Computed values

Within r²SCAN+rVV10, SrBiAuTe3 (P21/m) is found to have a dNN(Au–Au) of 2.86 Å, a nearest-neighbour Au–Te distance of 2.89 Å, a nearest-neighbour Bi–Te distance of 3.09 Å and a nearest-neighbour Sr–Te distance of 3.36 Å. Within DFT (r2SCAN), BaCrS₂ (P4/nmm) is found to have a nearest-neighbour Cr–S distance of 2.42 Å and a nearest-neighbour Ba–S distance of 3.11 Å. Pd₇Ag₃ (C2/m) was studied in DFT (r2SCAN), where its dNN(Pd–Pd) equals 2.77 Å and its nearest-neighbour Pd–Ag distance equals 2.78 Å. C₅H₉ClN₆O₂ (P2₁) was studied in r²SCAN+rVV10, where its nearest-neighbour H–N distance equals 1.01 Å, its nearest-neighbour C–H distance equals 1.09 Å, its nearest-neighbour O–N distance equals 1.22 Å, its nearest-neighbour C–N distance equals 1.28 Å and its nearest-neighbour H–Cl distance equals 2.05 Å. Within DFT (r2SCAN), alpha-ThSi2-type lanthanum disilicide is found to have a dNN(Si–Si) of 2.33 Å and a nearest-neighbour La–Si distance of 3.14 Å. Rb₃Ca₂Br₇ (I4/mmm) was studied in r²SCAN+rVV10, where its nearest-neighbour Ca–Br distance equals 2.81 Å and its nearest-neighbour Rb–Br distance equals 3.34 Å. Within r²SCAN+rVV10, Ca₂AgSb₂ (C2/m) is found to have a nearest-neighbour Ag–Sb distance of 2.76 Å, a nearest-neighbour Ca–Sb distance of 3.08 Å and a nearest-neighbour Ca–Ag distance of 3.14 Å. Within DFT (r2SCAN), Cu₂Zn (Cmcm) is found to have a nearest-neighbour Cu–Zn distance of 2.54 Å. Within DFT (r2SCAN), V6CrGe (Pm-3) is found to have a dNN(V–V) of 2.30 Å, a nearest-neighbour V–Cr distance of 2.63 Å and a nearest-neighbour V–Ge distance of 2.65 Å. Pb₂MgTeO₈ (Cmmm) was studied in DFT (r2SCAN), where its nearest-neighbour Te–O distance equals 1.92 Å, its nearest-neighbour Mg–O distance equals 2.01 Å and its nearest-neighbour Pb–O distance equals 2.11 Å. Within DFT (r2SCAN), CuAuAl₂S₄ (I4̄2m) is found to have a nearest-neighbour Al–S distance of 2.28 Å, a nearest-neighbour Cu–S distance of 2.30 Å and a nearest-neighbour Au–S distance of 2.49 Å. Within DFT (r2SCAN), NiAuZn2 (I4/mmm) is found to have a nearest-neighbour Au–Zn distance of 2.66 Å and a nearest-neighbour Ni–Zn distance of 2.66 Å. Ni₃Zn₄ (P6₃/m) was studied in DFT (r2SCAN), where its nearest-neighbour Ni–Zn distance equals 2.49 Å and its dNN(Zn–Zn) equals 2.52 Å. Within r²SCAN+rVV10, CsSrAsS4 (P21/m) is found to have a nearest-neighbour As–S distance of 2.16 Å, a nearest-neighbour Sr–S distance of 3.01 Å and a nearest-neighbour Cs–S distance of 3.52 Å. Rb3Y2PuTe6 (C2/m) was studied in r²SCAN+rVV10, where its nearest-neighbour Y–Te distance equals 3.11 Å, its nearest-neighbour Pu–Te distance equals 3.15 Å and its nearest-neighbour Rb–Te distance equals 3.59 Å. BaCu8Mg2V6O26 (Pm) was studied in DFT (r2SCAN), where its nearest-neighbour V–O distance equals 1.65 Å, its nearest-neighbour Cu–O distance equals 1.89 Å, its nearest-neighbour Mg–O distance equals 2.00 Å and its nearest-neighbour Ba–O distance equals 2.68 Å. Ti₃Nb₄V₂ (P1̄) was studied in DFT (r2SCAN), where its dNN(Nb–Nb) equals 2.68 Å, its nearest-neighbour Ti–V distance equals 2.71 Å and its nearest-neighbour Nb–V distance equals 2.75 Å. LaBrClF (R3m) was studied in r²SCAN+rVV10, where its nearest-neighbour La–F distance equals 2.42 Å, its nearest-neighbour Cl–F distance equals 2.98 Å and its nearest-neighbour La–Br distance equals 3.13 Å. MgRu₂Si (Cmcm) was studied in DFT (r2SCAN), where its nearest-neighbour Ru–Si distance equals 2.36 Å and its nearest-neighbour Mg–Ru distance equals 2.73 Å. Within DFT (r2SCAN), Nb3Se5 (P1) is found to have a nearest-neighbour Nb–Se distance of 2.49 Å. Within r²SCAN+U, CsPuRuO₆ (Imma) is found to have a nearest-neighbour Ru–O distance of 1.87 Å, a nearest-neighbour Pu–O distance of 2.04 Å and a nearest-neighbour Cs–O distance of 3.29 Å. Within r²SCAN+U, Li4CaCu3F12 (Im-3) is found to have a nearest-neighbour Cu–F distance of 1.90 Å, a nearest-neighbour Li–F distance of 1.96 Å and a nearest-neighbour Ca–F distance of 2.58 Å. NaRaIrH₆ (F4̄3m) was studied in DFT (r2SCAN), where its nearest-neighbour Ir–H distance equals 1.67 Å, its nearest-neighbour Na–H distance equals 2.84 Å and its nearest-neighbour Ra–H distance equals 2.84 Å. Within DFT (r2SCAN), Sc3GaAl (Cmcm) is found to have a nearest-neighbour Sc–Al distance of 2.90 Å and a nearest-neighbour Sc–Ga distance of 2.90 Å. Ba₆RhAu₂S (R3) was studied in DFT (r2SCAN), where its nearest-neighbour Ba–Rh distance equals 3.05 Å, its nearest-neighbour Ba–S distance equals 3.17 Å and its nearest-neighbour Ba–Au distance equals 3.25 Å. Within r²SCAN+rVV10, Y2Ni2IBr (P3m1) is found to have a dNN(Ni–Ni) of 2.30 Å, a nearest-neighbour Y–Ni distance of 2.86 Å, a nearest-neighbour Y–Br distance of 2.97 Å and a nearest-neighbour Y–I distance of 3.14 Å. Within DFT (r2SCAN), ZnAu2F12 (C2/c) is found to have a nearest-neighbour Au–F distance of 1.88 Å and a nearest-neighbour Zn–F distance of 2.02 Å. YTiFe₁₀ (Pmmm) was studied in DFT (r2SCAN), where its dNN(Fe–Fe) equals 2.42 Å, its nearest-neighbour Ti–Fe distance equals 2.73 Å and its nearest-neighbour Y–Fe distance equals 2.92 Å. CeRhSb (F-43m) was studied in DFT (r2SCAN), where its nearest-neighbour Ce–Rh distance equals 2.85 Å and its nearest-neighbour Rh–Sb distance equals 2.85 Å. Within DFT (r2SCAN), Rb₃Pa₂UN₆ (C2/m) is found to have a nearest-neighbour U–N distance of 2.29 Å, a nearest-neighbour Pa–N distance of 2.32 Å and a nearest-neighbour Rb–N distance of 3.11 Å. CuInSn₂ (R3m) was studied in DFT (r2SCAN), where its nearest-neighbour Cu–Sn distance equals 2.63 Å and its nearest-neighbour Cu–In distance equals 2.99 Å. Ca₆Ag₂Zn (Fmmm) was studied in DFT (r2SCAN), where its nearest-neighbour Ca–Ag distance equals 3.16 Å and its nearest-neighbour Ca–Zn distance equals 3.17 Å.